1. orthorhombic VCrO$_{4}$, (110) slab, d$_{slab}$ = 13.8 Å: DFT (PBEsol) average nearest-neighbor distance ⟨d$_{NN}$⟩ 1.736 Å, film thickness measured between the outermost atomic centers 12.09 Å, shortest interatomic distance 1.664 Å
2. Pt2GeSi (Pmma), (100) surface, 7.5 Å film: DFT (PBE) average nearest-neighbor distance ⟨d$_{NN}$⟩ 2.471 Å, film thickness measured between the outermost atomic centers 5.300 Å, shortest interatomic distance 2.464 Å